Compound & Space group & Case & Method & Remark & Result & experimental value \\
\hline
cubic Ag2O & No. 224 & - & PBE & - & longitudinal speed of sound in a polycrystal 3.241 km/s; transverse speed of sound in a polycrystal 0.495 km/s; elastic Debye temperature 63.68 K & Debye temperature 90 K \\
TaRu2Al & No. 123 & - & SevenNet-l3i5 (machine-learned potential) & - & formation energy -0.66 eV/atom & - \\
PdFeZn2 & P4/mmm & - & SevenNet-0 (machine-learned potential) & doubtful: it relaxed to a cell whose proportions differ from the given one's by over 8% & formation energy -0.19 eV/atom & - \\
HfCl4 & No. 13 & +1% [100] uniaxial strain & LDA & - & energy relative to the unstrained cell 0.205 meV/atom; uniaxial stress, positive in tension 0.281 GPa & - \\
Ta2NbCrN4 & No. 156 & - & AM05 & doubtful & volume 12.0 Å³/atom & - \\
spinel CdCr2Se4 & No. 227 & - & PBEsol & - & net magnetic moment 0.86 μB/atom & saturation moment per atom 0.86 μB (spinel, 4.2 K) \\
CaH12O6I2 & P321 & - & LDA & - & mean electron effective mass 0.39 m_e & - \\
HfSiC2 & P63mc & - & PBEsol & - & bulk modulus 174 GPa & - \\
TaW2 & No. 69 & - & SevenNet-0 (machine-learned potential) & - & lowest optical phonon at the zone centre (negative if imaginary) 62.02 cm⁻¹ & - \\
Ti4ZnSnN2 & P-6m2 & -0.5% biaxial strain in the (0001) plane & PET-OMAD-S (machine-learned potential) & - & energy relative to the unstrained cell 0.585 meV/atom; mean in-plane stress, positive in tension -1.462 GPa & - \\
SnGeSb4Te8 & No. 1 & - & GLLB-SC & - & hole mass (harmonic mean over directions) 0.141 m_e & - \\
Ag3CuCl2Br2 & No. 166 & pressure: 4 GPa & PBE0 & - & calculated smallest direct gap 2.521 eV & - \\
TlAlO2 & Fd-3m & - & PBE & - & density 6.597 g/cm³; mean distance to the nearest neighbour 2.153 Å; lattice constant a 8.094 Å; mean distance from the Tl site to its 20 nearest neighbours 3.415 Å & - \\
ordered VS1.5Se0.5 & No. 187 & - & PBE+D3(BJ) & - & formation energy -0.91 eV/atom & - \\
ordered GaP0.375As0.625 & No. 160 & - & RPBE & - & calculated smallest direct gap 0.372 eV & - \\
KSrNb2O6 & No. 123 & - & LAK & - & density of states within about 0.2 eV of the Fermi level 0.185 states/eV per atom & - \\
DyNiSn & Pnma & - & PBE & - & formation energy -0.68 eV/atom & - \\
TaNbSe5 & No. 8 & -3% [001] uniaxial strain & HSE06@PBE & - & calculated smallest direct gap 1.284 eV & - \\
GeSe & - & 2D slab, uniaxially strained by +2.25% along a shortest lattice vector & PBEsol & - & lattice constant a 4.030 Å; lattice constant b 4.003 Å; mean distance to the nearest neighbour 2.497 Å; height between the outermost atoms 2.652 Å; shortest distance from Se to its first shell of neighbours 2.497 Å; longest distance from Se to its first shell of neighbours 2.699 Å & - \\
Rb5NaSe3 & P-62m & - & PET-MAD-S 1.6 (machine-learned potential) & - & formation energy -1.12 eV/atom & - \\
Cu2MnSiTe4 & No. 121 & pressure: 4 GPa & PBE & - & net magnetic moment 0.59 μB/atom & - \\
Mg6ZnS7 & R-3m & +2% uniaxial strain along [0001] & r2SCAN+D3(BJ) & - & calculated smallest direct gap 2.784 eV & - \\
AlB2N3 & No. 12 & - & r2SCAN+rVV10 & - & volume 10.3 Å³/atom & - \\
Mg2SiO4 & No. 164 & initial structure: P-3m1 & PBE+D4 & doubtful: it includes the strain energy of another functional's geometry & energy relative to the Pnma structure 63.89 meV/atom & - \\